DFT results

AlZnIr$_{2}$ (Fm$\bar{3}$m, No. 225), (110) face, film 8.5 angstroms in thickness; r²SCAN+SOC; electronic density of states near the Fermi level (within about 0.2 eV) 0.542 states/eV per atom
Ti$_{3}$ZrN$_{4}$ (I4/mmm, No. 139), (100) face, film 10.8 angstroms in thickness; HSE06 hybrid DFT; electronic density of states near the Fermi level (within about 0.2 eV) 0.332 states/eV per atom
CuAuYMg (F$\bar{4}$3m, No. 216); mBEEF; electronic density of states near the Fermi level (within about 0.2 eV) 0.589 states/eV per atom; mean Fermi velocity ⟨v$_{F}$⟩ 6.188 10⁵ m/s
Al4AgLaGe2(10-10) slab (R-3m), 4.9 Å thick film; HSE06 hybrid DFT; electronic density of states near the Fermi level (within about 0.2 eV) 0.485 states/eV per atom
MnHfSb2 (P-3m1); HSE12; electronic density of states near the Fermi level (within about 0.2 eV) 0.268 states/eV per atom; near-E$_{F}$ spin polarization -4.81 %; maximum site-projected spin moment 4.206 μ_B
CuMgCa (Pbcm, No. 57), (100) face, film 11.4 angstroms in thickness; vdW-DF2 (remark: doubtful); electronic density of states near the Fermi level (within about 0.2 eV) 0.573 states/eV per atom
NbZr$_{3}$S$_{8}$ (R$\bar{3}$m, No. 166), freestanding sheet, 1 layer thick; rVV10; electronic density of states near the Fermi level (within about 0.2 eV) 0.444 states/eV per atom
InZnAuBa (R3m, No. 160), (11$\bar{2}$0) face, film 4.5 angstroms in thickness; DFT (PBEsol); electronic density of states near the Fermi level (within about 0.2 eV) 0.586 states/eV per atom
AlAuMgCa (C2/m, No. 12); HSE12s; electronic density of states near the Fermi level (within about 0.2 eV) 0.373 states/eV per atom
ReO$_{3}$ (P6/mmm, No. 191), (10$\bar{1}$0) face, film 15.4 angstroms in thickness; HSE12s+SOC; electronic density of states near the Fermi level (within about 0.2 eV) 0.173 states/eV per atom
AlCu$_{5}$Pt$_{4}$ (P$\bar{1}$, No. 2), (100) face, film 8.4 angstroms in thickness; BEEF-vdW; electronic density of states near the Fermi level (within about 0.2 eV) 0.367 states/eV per atom
Pd$_{2}$Cr$_{2}$C, slab model of the (10$\bar{1}$1) surface, thickness t ≈ 7 Å (ordered-cell indices), Fe substitution at the outermost Cr sites; HSE06 hybrid DFT; electronic density of states near the Fermi level (within about 0.2 eV) 0.365 states/eV per atom; near-E$_{F}$ spin polarization 12.92 %; maximum site-projected spin moment 2.959 μ_B
Pt$_{3}$V, slab model of the (001) surface, t$_{film}$ ≈ 9 Å, surface ∥ parent {0001}_hex, Pd replacing the outermost Pt; r2SCAN meta-GGA (remark: doubtful); electronic density of states near the Fermi level (within about 0.2 eV) 0.832 states/eV per atom; near-E$_{F}$ spin polarization 18.70 %; maximum site-projected spin moment 1.802 μ_B
InLaMg$_{2}$Si (I4mm, No. 107), (100) face, film 8.8 angstroms in thickness; HSE06 hybrid DFT; electronic density of states near the Fermi level (within about 0.2 eV) 0.438 states/eV per atom
PtCaAs (P$\bar{6}$m2, No. 187); DFT (PBEsol); electronic density of states near the Fermi level (within about 0.2 eV) 0.515 states/eV per atom
CoFeTa$_{4}$ (I422, No. 97), (100) face, film 12.1 angstroms in thickness; vdW-DF2; electronic density of states near the Fermi level (within about 0.2 eV) 1.107 states/eV per atom
FeLa$_{3}$C$_{3}$ (Cmcm, No. 63), (100) face, film 8.6 angstroms in thickness; r2SCAN meta-GGA; electronic density of states near the Fermi level (within about 0.2 eV) 0.402 states/eV per atom; near-E$_{F}$ spin polarization 58.47 %; maximum site-projected spin moment 1.512 μ_B
ScSe (P$\bar{6}$m2, No. 187), (11$\bar{2}$0) face, film 5.4 angstroms in thickness; HSE06 hybrid DFT; electronic density of states near the Fermi level (within about 0.2 eV) 0.472 states/eV per atom
CoIr$_{3}$ (R$\bar{3}$m, No. 166); MGGAC; electronic density of states near the Fermi level (within about 0.2 eV) 0.883 states/eV per atom; mean Fermi velocity ⟨v$_{F}$⟩ 5.330 10⁵ m/s; near-E$_{F}$ spin polarization -17.04 %; maximum site-projected spin moment 1.926 μ_B
SrMgPd, (100) film, about 8 Å thick, with Au for the outermost Pd; r2SCAN meta-GGA (remark: doubtful); electronic density of states near the Fermi level (within about 0.2 eV) 0.507 states/eV per atom
InSb$_{2}$Se (R3m, No. 160), freestanding sheet, thickness of 3 layers; DFT-LDA; electronic density of states near the Fermi level (within about 0.2 eV) 0.396 states/eV per atom
Ni$_{3}$Pt (I4/mmm, No. 139), (100) face, film 9.0 angstroms in thickness; optB88-vdW; electronic density of states near the Fermi level (within about 0.2 eV) 1.666 states/eV per atom; near-E$_{F}$ spin polarization -68.60 %; maximum site-projected spin moment 0.736 μ_B
L12 Rh$_{3}$Sc, (111) face, film 6.7 angstroms in thickness; r²SCAN+SOC; electronic density of states near the Fermi level (within about 0.2 eV) 1.120 states/eV per atom
SnRh$_{2}$Y$_{3}$, slab model of the (101) surface, thickness t ≈ 10 Å (ordered-cell indices), Pt substitution at the outermost Rh sites; BLYP; electronic density of states near the Fermi level (within about 0.2 eV) 0.685 states/eV per atom